Computed values

Formula; Space group; Method; Rigidity modulus [GPa]; Young's modulus E [GPa]; measured
Li3TlCl6; R3; r²SCAN; 12; 32; -
Al6Rh5Fe; Immm; r²SCAN; 126; 313; -
Al2RuMn; P4/mmm; r²SCAN; 90; 228; -
V3Sr5O13; P63/m; r2SCAN+U; 32; 84; -
elemental antimony (Sb); I-43m; r2SCAN+rVV10; 4; 10; Sb (R-3m): shear modulus 20.6 GPa, Young's modulus 77.9 GPa (298 K)
Co6TiGe6; P6/mmm; r²SCAN; 113; 283; -
ordered MgSe0.2S0.8; C2/m; r²SCAN; 55; 133; -
V2Mn4Al3; P-3m1; r²SCAN; 65; 162; -
ThPt; Cmcm; GGA-PBEsol; 28; 79; -
calcium nitride bromide (Ca2NBr); R-3m; r²SCAN; 40; 99; -
V3SrO8; C2/m; r2SCAN+U; 36; 90; -
Ti6O; P-31m; r²SCAN; 69; 179; -
Rh2CaO4; Pnma; r2SCAN+rVV10; 89; 234; -
CuRb4Si2O7; P-1; r2SCAN+U; 17; 45; -
Ni2ZrSrAs2; P-3m1; r2SCAN+rVV10; 54; 139; -
Ba3Ni6V2O24As4; P1; r²SCAN; 45; 111; -